First-principles data

rev-vdW-DF2 gives trigonal Ga3B5N5P3 in P3m1, trigonal a ΔH_f of 0.0 eV per atom.
r²SCAN-L predicts that tetragonal PbTe2 in I4/mcm, tetragonal has a ΔH_f of -0.3 eV per atom.